Calculated properties

Crystal & Symmetry & Theory & G-modulus [GPa] & Young's modulus of elasticity [GPa] \\
\hline
B2 PdAl & #221 & GGA-PBE & 51.6 & 139 \\